DFT results

Sr2SiO4 (space group I4/mmm)
functional: r²SCAN
formation energy: -3.06 eV/atom
expt.: Sr2SiO4 (orthorhombic, Pnma): formation enthalpy = -2305 kJ/mol, or -3.413 eV/atom (298 K)

B4CoNi3Tm (space group Pmn2_1, No. 31)
functional: GGA-PBE
formation energy: -0.47 eV/atom

YSiB2 (space group Pbam)
functional: r²SCAN
formation energy: -0.45 eV/atom

Gd5Rh3 (space group P63/mcm)
functional: r²SCAN
formation energy: -0.64 eV/atom